Within r2SCAN, YPdBC [P4/nmm, tetragonal] is found to have a field gradient Vzz (Y) of -1.02 ×10²¹ V/m², a field gradient's asymmetry (Y) of 0.00, a field gradient Vzz (Pd) of 15.4 ×10²¹ V/m², a field gradient's asymmetry (Pd) of 0.00, a quadrupole coupling size (Pd) of 245 MHz and a highest NQR line (Pd) of 73.6 MHz.

Within r2SCAN, Sc4MgAl3 [P4/mmm] is found to have a field gradient Vzz (Sc) of -0.22 ×10²¹ V/m², a field gradient's asymmetry (Sc) of 0.44, a quadrupole coupling size (Sc) of 1.17 MHz, a highest NQR line (Sc) of 0.245 MHz, a field gradient Vzz (Mg) of 0.24 ×10²¹ V/m² and a field gradient's asymmetry (Mg) of 0.00.

Within r2SCAN, RhTi2Te4 [C2/m, monoclinic] is found to have a field gradient Vzz (Rh) of 3.71 ×10²¹ V/m², a field gradient's asymmetry (Rh) of 0.60, a field gradient Vzz (Ti) of 2.10 ×10²¹ V/m², a field gradient's asymmetry (Ti) of 0.25, a quadrupole coupling size (Ti) of 12.5 MHz and a highest NQR line (Ti) of 2.67 MHz.

Within r2SCAN, BaYON [Pca21, orthorhombic] is found to have a field gradient Vzz (Ba) of -6.27 ×10²¹ V/m², a field gradient's asymmetry (Ba) of 0.84, a quadrupole coupling size (Ba) of 35.8 MHz, a highest NQR line (Ba) of 19.9 MHz, a field gradient Vzz (Y) of 5.82 ×10²¹ V/m² and a field gradient's asymmetry (Y) of 0.83.

Within r2SCAN, Sc2Ni6Al [P-3m1, trigonal] is found to have a field gradient Vzz (Sc) of 1.10 ×10²¹ V/m², a field gradient's asymmetry (Sc) of 0.00, a quadrupole coupling size (Sc) of 5.83 MHz, a highest NQR line (Sc) of 1.25 MHz, a field gradient Vzz (Ni) of -2.73 ×10²¹ V/m² and a field gradient's asymmetry (Ni) of 0.04.

Within r2SCAN, La2Rh8As [Amm2, orthorhombic] is found to have a field gradient Vzz (La) of 3.91 ×10²¹ V/m², a field gradient's asymmetry (La) of 0.51, a quadrupole coupling size (La) of 19.5 MHz, a highest NQR line (La) of 4.06 MHz, a field gradient Vzz (As) of -4.27 ×10²¹ V/m² and a field gradient's asymmetry (As) of 0.10.

KGdMgSe3 [Cmcm, orthorhombic] was studied in r2SCAN+rVV10, where its field gradient Vzz (K) equals -0.117 ×10²¹ V/m², its field gradient's asymmetry (K) equals 0.98, its quadrupole coupling size (K) equals 0.171 MHz, its highest NQR line (K) equals 0.098 MHz, its field gradient Vzz (Gd) equals 10.1 ×10²¹ V/m² and its field gradient's asymmetry (Gd) equals 0.36.

Gd3CuAl3Ge2 [P-62m, hexagonal] was studied in r2SCAN, where its field gradient Vzz (Ge) equals -11.2 ×10²¹ V/m², its field gradient's asymmetry (Ge) equals 0.01, its quadrupole coupling size (Ge) equals 52.9 MHz and its highest NQR line (Ge) equals 8.81 MHz.

Cu8Si [I4/mmm, tetragonal] was studied in r2SCAN, where its field gradient Vzz (Si) equals -0.07 ×10²¹ V/m² and its field gradient's asymmetry (Si) equals 0.00.

Within r2SCAN+U, KFeMo2O8 [P-3m1, trigonal] is found to have a field gradient Vzz (Mo) of 1.68 ×10²¹ V/m², a field gradient's asymmetry (Mo) of 0.01, a quadrupole coupling size (Mo) of 0.893 MHz and a highest NQR line (Mo) of 0.268 MHz.

AuGeS [Pca21, orthorhombic] was studied in r2SCAN, where its field gradient Vzz (Ge) equals 1.88 ×10²¹ V/m², its field gradient's asymmetry (Ge) equals 0.61, its quadrupole coupling size (Ge) equals 8.92 MHz, its highest NQR line (Ge) equals 1.44 MHz, its field gradient Vzz (S) equals -4.94 ×10²¹ V/m² and its field gradient's asymmetry (S) equals 0.41.

Li6CdPb [R-3m] was studied in r2SCAN, where its field gradient Vzz (Cd) equals 3.11 ×10²¹ V/m², its field gradient's asymmetry (Cd) equals 0.00, its field gradient Vzz (Pb) equals 11.3 ×10²¹ V/m² and its field gradient's asymmetry (Pb) equals 0.00.

Within r2SCAN, La3Al2 [P4/mbm, tetragonal] is found to have a field gradient Vzz (Al) of 0.28 ×10²¹ V/m², a field gradient's asymmetry (Al) of 0.16, a quadrupole coupling size (Al) of 1.01 MHz and a highest NQR line (Al) of 0.300 MHz.

In12Ga3Sn [Pmmm, orthorhombic] was studied in r2SCAN, where its field gradient Vzz (Sn) equals 2.20 ×10²¹ V/m² and its field gradient's asymmetry (Sn) equals 0.54.

Within r2SCAN, PdAsO4 [Pnc2, orthorhombic] is found to have a field gradient Vzz (As) of -3.67 ×10²¹ V/m², a field gradient's asymmetry (As) of 0.47, a quadrupole coupling size (As) of 27.6 MHz and a highest NQR line (As) of 14.3 MHz.

Within r2SCAN, Cs2RbRhF6 [Fm-3m, cubic] is found to have a field gradient Vzz (Cs) of 0.00 ×10²¹ V/m², a field gradient Vzz (Rb) of 0.00 ×10²¹ V/m², a field gradient Vzz (Rh) of 0.00 ×10²¹ V/m², a field gradient Vzz (F) of 13.3 ×10²¹ V/m² and a field gradient's asymmetry (F) of 0.00.

Fe2Co5 [P-1, triclinic] was studied in r2SCAN, where its field gradient Vzz (Fe) equals -1.22 ×10²¹ V/m² and its field gradient's asymmetry (Fe) equals 0.93.

Within r2SCAN, Na4MnGe2Se6 [C2, monoclinic] is found to have a field gradient Vzz (Mn) of -0.68 ×10²¹ V/m², a field gradient's asymmetry (Mn) of 0.87, a quadrupole coupling size (Mn) of 5.46 MHz, a highest NQR line (Mn) of 1.47 MHz, a field gradient Vzz (Ge) of -5.64 ×10²¹ V/m² and a field gradient's asymmetry (Ge) of 0.04.

Within r2SCAN, Nb3N2 [R-3c, rhombohedral] is found to have a field gradient Vzz (Nb) of 4.91 ×10²¹ V/m², a field gradient's asymmetry (Nb) of 0.54, a quadrupole coupling size (Nb) of 38.0 MHz, a highest NQR line (Nb) of 6.18 MHz, a field gradient Vzz (N) of -0.14 ×10²¹ V/m² and a field gradient's asymmetry (N) of 0.00.

SrMg3TiN4 [I41/a] was studied in r2SCAN, where its field gradient Vzz (Sr) equals 5.03 ×10²¹ V/m², its field gradient's asymmetry (Sr) equals 0.35, its quadrupole coupling size (Sr) equals 37.1 MHz, its highest NQR line (Sr) equals 6.12 MHz, its field gradient Vzz (Ti) equals 4.80 ×10²¹ V/m² and its field gradient's asymmetry (Ti) equals 0.65.

Within r2SCAN, Ca2RhPdSn4 [Amm2, orthorhombic] is found to have a field gradient Vzz (Rh) of -3.76 ×10²¹ V/m², a field gradient's asymmetry (Rh) of 0.70, a field gradient Vzz (Pd) of -2.36 ×10²¹ V/m², a field gradient's asymmetry (Pd) of 0.63, a quadrupole coupling size (Pd) of 37.6 MHz and a highest NQR line (Pd) of 10.6 MHz.

Sc2Nb4Ga3C3 [C2/c, monoclinic] was studied in r2SCAN, where its field gradient Vzz (Sc) equals 2.29 ×10²¹ V/m², its field gradient's asymmetry (Sc) equals 0.34, its quadrupole coupling size (Sc) equals 12.2 MHz and its highest NQR line (Sc) equals 2.57 MHz.

MnSi2 [P4/mmm] was studied in r2SCAN, where its field gradient Vzz (Mn) equals -0.44 ×10²¹ V/m², its field gradient's asymmetry (Mn) equals 0.00, its quadrupole coupling size (Mn) equals 3.49 MHz, its highest NQR line (Mn) equals 1.05 MHz, its field gradient Vzz (Si) equals -2.90 ×10²¹ V/m² and its field gradient's asymmetry (Si) equals 0.00.

V2Pd8Zn [C2/m, monoclinic] was studied in r2SCAN, where its field gradient Vzz (V) equals 1.14 ×10²¹ V/m², its field gradient's asymmetry (V) equals 0.97, its quadrupole coupling size (V) equals 1.44 MHz, its highest NQR line (V) equals 0.277 MHz, its field gradient Vzz (Zn) equals -1.88 ×10²¹ V/m² and its field gradient's asymmetry (Zn) equals 0.01.